At the HSE06 with spin–orbit coupling level, n-type carriers in trigonal lanthanum magnesium gold phosphide LaMgAuP$_{2}$ (P3m1) shows a maximum power factor divided by relaxation time at room temperature of 14 ×10¹⁰ W/(m K² s), a maximum power factor divided by relaxation time at 600 K of 35 ×10¹⁰ W/(m K² s) and a maximum power factor divided by relaxation time at 900 K of 62 ×10¹⁰ W/(m K² s). According to r2SCAN, trigonal neodymium dioxymonocyanamide (P$\bar{3}$m1) has a one-dimensional rms displacement of Nd atoms at 0 K of 0.031 angstrom, a one-dimensional rms displacement of C atoms at 0 K of 0.058 angstrom, a one-dimensional rms displacement of O atoms at 0 K of 0.054 angstrom and a one-dimensional rms displacement of N atoms at 0 K of 0.065 angstrom. According to HSE06 with spin–orbit coupling, hole transport in orthorhombic lithium dihydrogen phosphate (Pna2$_{1}$) has a maximum power factor divided by relaxation time at room temperature of 18 ×10¹⁰ W/(m K² s), a maximum power factor divided by relaxation time at 600 K of 25 ×10¹⁰ W/(m K² s) and a maximum power factor divided by relaxation time at 900 K of 25 ×10¹⁰ W/(m K² s). At the r2SCAN level, orthorhombic niobium oxyphosphate (Pna2$_{1}$) (remark: signs depend on the cell's orientation) shows a Pockels tensor component r$_{23}$ of 2.85 pm/V, a Pockels tensor component r$_{33}$ of -0.62 pm/V, a Pockels tensor component r$_{42}$ of 0.42 pm/V, a Pockels tensor component r$_{51}$ of 0.21 pm/V and a Pockels tensor component r$_{13}$ of 0.15 pm/V. According to r2SCAN+U, rhombohedral Ba$_{7}$Ca$_{2}$Mn$_{3}$V$_{2}$O$_{20}$ (R$\bar{3}$m) (remark: has imaginary modes; without LO-TO splitting) has a top zone-centre optical mode of 920 cm-1. According to r2SCAN, monoclinic V$_{2}$O$_{3}$(SeO$_{4}$)$_{2}$ (C2/c) (remark: without LO-TO splitting) has a top zone-centre optical mode of 1096 cm-1. According to r2SCAN+rVV10, orthorhombic cesium selenocyanate (Pnma) has a one-dimensional rms displacement of Cs atoms at 0 K of 0.052 angstrom, a one-dimensional rms displacement of C atoms at 0 K of 0.071 angstrom, a one-dimensional rms displacement of N atoms at 0 K of 0.084 angstrom and a one-dimensional rms displacement of Se atoms at 0 K of 0.060 angstrom. At the r2SCAN level, cubic perovskite cesium magnesium fluoride (temperature: 300 K) shows a frequency ω at which the normalized cumulative κ$_{L}$ of 100 nm grains reaches 50% of 79 cm-1 and a frequency ω at which the normalized cumulative κ$_{L}$ of 100 nm grains reaches 90% of 284 cm-1.